Computed values

With optB86b-vdW on r²SCAN geometries, we obtain for Rhᵢ diffusion in Si2 Ta1 [P6₂22] (remark: not checked against measurements) an activation energy for migration in the [100] direction of 1.85 eV, a migration energy for three-dimensional diffusion of 2.14 eV and a highest saddle-point energy along the Rh diffusion path relative to bulk Rh of 4.00 eV.

With r²SCAN, we obtain for Ga migration by the vacancy mechanism in OsAl [Pm-3m] (on Al's site, paired with a vacancy of Al) (remark: not checked against measurements; an upper bound; activation energies built on it missed their lab check) a migration energy for three-dimensional diffusion of 4.08 eV and a highest saddle-point energy for solute jumps, relative to the most stable solute–vacancy pair of 3.50 eV.